Calculations on NH3 adsorbed on clean (110) facet of Mo (1.12 nm² cell) with r²SCAN+rVV10 yield a d_min(N_molecule–Mo_surface) of 2.29 Å and a total Bader charge of the adsorbed molecule of 0.06 e.